Formula & Symmetry & System & Functional & Remark & Result \\
\hline
Ti3ZrSi4 & Pm & (100) plane strained biaxially by -2.4% & PBE & - & longest Si bond length in the first coordination shell 2.850 Å; εzz (z normal to the (100) plane) 1.307 % \\
C54-titanium disilicide & - & under uniaxial strain of +2% in the [010] direction & PBEsol & - & longest Si bond length in the first coordination shell 2.811 Å; average transverse strain -0.120 % \\
high-temperature clinoenstatite (MgSiO3) & C2/c & +0.75% biaxial strain in the (001) plane & PBE & - & longest Si bond length in the first coordination shell 1.682 Å; εzz (z normal to the (001) plane) -0.461 % \\
Ti2NbHfSi4 & Pmmm & at 7.5 gigapascals & r2SCAN & - & longest Si bond length in the first coordination shell 2.938 Å; relative volume change -5.111 % \\
W10GeSi5 & Fmm2 & +3.6% uniaxial strain along [010] & PBEsol & - & longest Si bond length in the first coordination shell 2.835 Å; average transverse strain -0.980 % \\
HfMg4SiO8 & C2/m & at 4 gigapascals & r2SCAN & - & longest Si bond length in the first coordination shell 1.874 Å; relative volume change -2.332 % \\
Ni3CoSi8 & R-3m & applied [1-100]–[11-20] shear of +1.12% & PBE & doubtful: the result may have an error that comes from the set-up or the analysis & longest Si bond length in the first coordination shell 2.700 Å \\
HfNb3Si4 & Pmmm & at 8 GPa & PBEsol & - & longest Si bond length in the first coordination shell 2.964 Å; relative volume change -4.399 % \\
NbTiSi4 & Amm2 & - & PBE & - & longest Si bond length in the first coordination shell 2.812 Å \\
SiGe & Imm2 & (001) plane strained biaxially by -1% & PBE & - & longest Si bond length in the first coordination shell 2.434 Å; εzz (z normal to the (001) plane) 0.443 % \\
PbSiGe2 & Pmm2 & under uniaxial strain of +0.8% in the [100] direction & PBEsol & - & longest Si bond length in the first coordination shell 2.638 Å; average transverse strain -0.206 % \\
W3GeSi5 & Fmm2 & under uniaxial strain of -2% in the [001] direction & r2SCAN & - & longest Si bond length in the first coordination shell 2.662 Å; average transverse strain 0.356 % \\
Si2CGe & Pmn21 & - & PBEsol & - & longest Si bond length in the first coordination shell 1.981 Å \\
SnSi5C4Ge2 & Cm & (010) plane strained biaxially by +0.75% & r2SCAN & - & longest Si bond length in the first coordination shell 2.280 Å; εzz (z normal to the (010) plane) -0.405 % \\
CuInSiO4 & I212121 & at 3 GPa & r2SCAN & - & longest Si bond length in the first coordination shell 1.640 Å; relative volume change -6.201 % \\
Ti3LaSi4 & Pm & (010) plane strained biaxially by -3.6% & r2SCAN & - & longest Si bond length in the first coordination shell 3.098 Å; εzz (z normal to the (010) plane) 2.779 % \\
Ti4GeSi7 & C2 & +2% uniaxial strain along [001] & r2SCAN & - & longest Si bond length in the first coordination shell 3.261 Å; average transverse strain -0.250 % \\
SnGeSi2O8 & Cmm2 & under uniaxial strain of -3% in the [100] direction & PBE & - & longest Si bond length in the first coordination shell 1.902 Å; average transverse strain 0.419 % \\
TiSi2O6 & C222 & (001) plane strained biaxially by +1% & PBE & - & longest Si bond length in the first coordination shell 1.644 Å; εzz (z normal to the (001) plane) -1.262 % \\
NbTaTi2Si8 & Cm & under uniaxial strain of +1% in the [001] direction & PBEsol & - & longest Si bond length in the first coordination shell 2.795 Å; average transverse strain -0.208 % \\
HfTa5C3Si3 & Cm & (001) plane strained biaxially by -2% & PBEsol & - & longest Si bond length in the first coordination shell 3.070 Å; εzz (z normal to the (001) plane) 1.873 % \\
Sn2Si3 & Imm2 & (100) plane strained biaxially by -0.5% & PBEsol & - & longest Si bond length in the first coordination shell 2.590 Å; εzz (z normal to the (100) plane) 0.302 % \\
GeSiO4 & Cmmm & +2% uniaxial strain along [010] & PBEsol & - & longest Si bond length in the first coordination shell 1.809 Å; average transverse strain -0.154 % \\
SiGeC14 & Imm2 & - & PBE & - & longest Si bond length in the first coordination shell 1.798 Å \\
NiPtSi2 & Pmc21 & under uniaxial strain of +3.6% in the [010] direction & r2SCAN & - & longest Si bond length in the first coordination shell 2.735 Å; average transverse strain -1.092 % \\
BaHfInSi2 & Cmmm & at 1.5 GPa & PBE & - & longest Si bond length in the first coordination shell 2.806 Å; relative volume change -2.559 % \\
orthorhombic magnesium silicon nitride & Pna21 & (100) plane strained biaxially by -1% & PBEsol & - & longest Si bond length in the first coordination shell 1.762 Å; εzz (z normal to the (100) plane) 0.742 % \\
Ti4Si3Ge & P2/m & at 5 gigapascals & PBEsol & - & longest Si bond length in the first coordination shell 2.844 Å; relative volume change -3.782 % \\
TaTiSiGe & Pmm2 & under uniaxial strain of +1% in the [010] direction & r2SCAN & - & longest Si bond length in the first coordination shell 2.709 Å; average transverse strain -0.355 % \\
orthorhombic Sr2Si & Pnma & -1.5% biaxial strain in the (010) plane & PBE & - & longest Si bond length in the first coordination shell 3.832 Å; εzz (z normal to the (010) plane) 1.111 % \\
MoW2Ge3Si3 & Cm & (001) plane strained biaxially by -1.5% & PBE & - & longest Si bond length in the first coordination shell 2.725 Å; εzz (z normal to the (001) plane) 0.606 % \\
GeSi2N4 & Imma & +2.4% uniaxial strain along [100] & PBEsol & - & longest Si bond length in the first coordination shell 1.937 Å; average transverse strain -0.408 % \\